Simulation summary

crystal, space group, system, functional, remark, result
ZnCdSe2, Pmn21, -, revTPSS, -, strong optical absorption onset E_onset at 10 μm⁻¹ 2.729 eV; 193 nm refractive index 2.124; Im(ñ) at 193 nm 1.865
ScHf5N5, P-1, "P substituting for N (site 2 of 3), 1 in 15", LDA, -, electronic density of states near the Fermi level (within about 0.4 eV) 0.337 states/eV per atom
monoclinic MgO4SiZn, C2/m, "In substituting for Si, 1 in 4", PBEsol, -, M_tot per cell 1 Bohr magnetons; largest on-site spin moment 0.216 Bohr magnetons
cubic F6FrMnRb, F-43m, -, r2SCAN+rVV10, -, net spin moment 0.33 μ_B/atom
SrTe3, P-421m, "(100) surface, 11.6 Å film", PBEsol+D3(BJ), -, electron affinity χ 4.20 eV
Li2PbF6, P-31m, "(11-20) surface, 10.1 Å film", LDA, doubtful: it includes the strain energy of another functional's geometry, surface formation energy 1.17 J/m2
monoclinic HfSSe3Zr, Cm, "atomically thin sheet, 1 layer", HISS, -, computed minimum direct energy gap 1.701 eV
eta-Cu3OTi3, -, "Ag substituting for Ti, 1 in 12", r2SCAN, -, electronic density of states near the Fermi level (within about 0.4 eV) 0.791 states/eV per atom